Calculated properties

With HSE06@PBE, we obtain for a two-dimensional crystal of diarsenic trisulfide a calculated maximum gap around the Fermi energy of 3.139 eV and a calculated HOMO-LUMO energy gap ΔE_HL of 3.139 eV.
Measurements on undoped InP (zincblende, F-43m) find a band gap of 1.34 eV (300 K, direct). Calculations on Pb_In in zinc-blende indium(III) phosphide (1-in-27 replacement) with r2SCANh (remark: doubtful) yield a calculated maximum gap around the Fermi energy of 0.551 eV and a total spin moment per cell of 1 μB.
With GFN1-xTB (tight binding), we obtain for a sheet of W3S5Te a calculated maximum gap around the Fermi energy of 2.021 eV and a calculated HOMO-LUMO energy gap ΔE_HL of 2.021 eV.
Calculations on a neutral N vacancy (next to 2 B) in GaAlB2N4 (Amm2) (32-atom cell) with HSE06@PBE yield a calculated maximum gap around the Fermi energy of 2.395 eV, a calculated HOMO-LUMO energy gap ΔE_HL of 0.978 eV, a total spin moment per cell of 1 μB and a maximum spin magnetic moment on a single atom of 0.064 μB.